Within r²SCAN, Ca2RhCu3 (R-3m) is found to have a compression modulus of 90 GPa.

Within r²SCAN, Zn2SiO5 (Imm2) is found to have a compression modulus of 102 GPa.

Ag2InGaO4 (P-3m1) was studied in r2SCAN+rVV10, where its compression modulus equals 144 GPa.

orthorhombic AuNa2CsS2 (Pnnm) was studied in r2SCAN+rVV10, where its compression modulus equals 23 GPa.

Within r²SCAN, orthorhombic HgPd2Cs2 (Immm) is found to have a compression modulus of 30 GPa.

Within r²SCAN, tetragonal Cu6ZrSi2 (P4/mmm) is found to have a compression modulus of 157 GPa.

Within r²SCAN, Fe3Ir (P63/mmc) is found to have a compression modulus of 186 GPa.

tetragonal InNiHo2 (P4/mmm) was studied in r²SCAN, where its compression modulus equals 76 GPa.

Within r²SCAN, rhombohedral Ta4Mg3O12F2 (R-3m) is found to have a compression modulus of 139 GPa.

triclinic ordered Sr0.875Ca0.125CrO4 (P1) was studied in r²SCAN, where its compression modulus equals 62 GPa.

trigonal Ga3Ca2Ge (P3m1) was studied in r2SCAN+rVV10, where its compression modulus equals 56 GPa.

tetragonal MnGe2 (I4/mcm) was studied in r²SCAN, where its compression modulus equals 89 GPa.